{"compound": "monoclinic C14H18Cu2Cl4N2", "space_group": "C2/m, No. 12", "method": "HSE06+D3", "computed E_g [eV]": 1.45}
{"compound": "cubic AlNi7", "space_group": "Fm-3m, No. 225", "method": "MEAM (force field)", "bulk modulus B [GPa]": 182}
{"compound": "Ag3Al4", "space_group": "R-3m", "method": "vdW-DF2", "remark": "doubtful: the k-mesh, or the interpolation on it, may be too coarse", "near-Fermi-level density of states (DOS, window half-width ≈ 0.2 eV) [states/eV per atom]": 0.334}
{"compound": "trigonal F6Hg2Mg", "space_group": "P-31m, No. 162", "method": "DFT-PBEsol", "lowest optical phonon frequency at Γ (imaginary shown as negative) [cm⁻¹]": -28.61, "mean high-frequency relative permittivity": 3.082, "mean long-wavelength refractive index": 1.756}
{"compound": "trigonal CNVW", "space_group": "P3m1, No. 156", "system": "uniaxially strained by +0.8% along [1-100]", "method": "MACE-MPA-0 (machine-learned potential)", "strain energy [meV atom⁻¹]": 0.519, "stress along the uniaxial loading direction (positive for tension) [GPa]": 2.164}
{"compound": "tetragonal Al4CoNi2Ta", "space_group": "P4/mmm, No. 123", "method": "DFT-HSE06", "remark": "doubtful: it includes the strain energy of another functional's geometry", "formation energy per atom [eV/atom]": -0.49}
{"compound": "cubic Mg2Pu", "space_group": "Fd-3m, No. 227", "method": "DFT (LDA)", "formation energy per atom [eV/atom]": 0.17}
{"compound": "tetragonal WZn2Zr5", "space_group": "I4/mmm, No. 139", "system": "biaxially strained by -3% in the (110) plane", "method": "r2SCAN+SOC", "near-Fermi-level density of states (DOS, window half-width ≈ 0.2 eV) [states/eV per atom]": 1.050, "strain energy [meV atom⁻¹]": 3.537, "average in-plane stress (tensile positive) [GPa]": -1.038}
{"compound": "hexagonal As4CsN3O6", "space_group": "P6/mmm, No. 191", "system": "[1-100]–[11-20] shear strain: +3.6%", "method": "mBJ", "computed E_g [eV]": 4.02}
{"compound": "monoclinic MgO4TiV", "space_group": "Cm, No. 8", "method": "DFT-r2SCAN", "remark": "not the ground state", "average volume per atom [Å³/atom]": 10.4}
{"compound": "InGaAlP3", "space_group": "I4mm", "system": "on the lattice of InGaAlAs3", "method": "r2SCAN-L", "near-Fermi-level density of states (DOS, window half-width ≈ 0.2 eV) [states/eV per atom]": 0.336}
{"compound": "triclinic Al2PSb", "space_group": "P1, No. 1", "method": "WC", "remark": "doubtful: it includes the strain energy of another functional's geometry", "ΔE relative to the I-42d configuration [meV atom⁻¹]": 25.51}
{"compound": "HgZn6Se7", "space_group": "R3m", "method": "PET-OMat-S (machine-learned potential)", "G_H [GPa]": 24.48, "polycrystalline Young's modulus (Hill) [GPa]": 63.66, "stiffness matrix element C11 [GPa]": 90.12, "stiffness matrix element C12 [GPa]": 35.87, "stiffness matrix element C13 [GPa]": 31.46, "stiffness matrix element C33 [GPa]": 101.0}
{"compound": "orthorhombic Ge3SeSn2Te4", "space_group": "Imm2, No. 44", "system": "biaxially strained by +1% in the (001) plane", "method": "SOGGA", "computed E_g [eV]": 0.00}
{"compound": "monoclinic MoSe4Ti", "space_group": "Cm, No. 8", "method": "rVV10", "computed E_g [eV]": 0.00}
{"compound": "cubic Al4HfSc", "space_group": "F-43m, No. 216", "method": "LAK", "near-Fermi-level density of states (DOS, window half-width ≈ 0.2 eV) [states/eV per atom]": 0.293}
{"compound": "trigonal Cu2Mg3P4Pb2", "space_group": "P-3m1, No. 164", "method": "WC", "near-Fermi-level density of states (DOS, window half-width ≈ 0.4 eV) [states/eV per atom]": 0.168}
{"compound": "tetragonal F2GaMoO", "space_group": "P4/mmm, No. 123", "method": "LDA+SOC", "near-Fermi-level density of states (DOS, window half-width ≈ 0.2 eV) [states/eV per atom]": 0.623}
{"compound": "hexagonal NbS", "space_group": "P-6m2, No. 187", "system": "+2% (10-10) biaxial strain, out-of-plane dimension fixed", "method": "r2SCAN+rVV10+SOC", "near-Fermi-level density of states (DOS, window half-width ≈ 0.2 eV) [states/eV per atom]": 0.637, "average Fermi velocity [10⁵ m/s]": 5.603, "strain energy [meV atom⁻¹]": 17.54, "average in-plane stress (tensile positive) [GPa]": 8.616}
{"compound": "trigonal AuCo9Sn2", "space_group": "P-3m1, No. 164", "method": "DFT-PBEsol", "mass density [g/cm^3]": 10.70, "average nearest-neighbour interatomic distance [Å]": 2.495, "unit-cell parameter a [Å]": 4.116, "c lattice constant [Å]": 10.20, "mean first-shell distance ⟨R⟩ for the Co site [Å]": 2.634}
{"compound": "monoclinic Bi4LaO9Sc", "space_group": "Cm, No. 8", "method": "DFT-r2SCAN", "remark": "doubtful: it includes the strain energy of another functional's geometry", "formation energy per atom [eV/atom]": -2.02}
{"compound": "trigonal Ca3Ge2O14Sc3Ta", "space_group": "P321, No. 150", "method": "DFT-PBEsol", "conduction-band effective mass [mₑ]": 0.54}
{"compound": "InMnVF6", "space_group": "P312", "system": "-3.6% uniaxial strain along [11-20]", "method": "rMS-RPBEl", "highest spin moment of any atom [Bohr magnetons]": 4.613}
{"compound": "monoclinic HfMo4O16Zr", "space_group": "C2, No. 5", "system": "biaxially strained by -0.5% in the (001) plane", "method": "DFT-r2SCAN", "maximum first-shell bond length around hafnium [Å]": 2.271, "out-of-plane strain normal to (001) [%]": 0.374}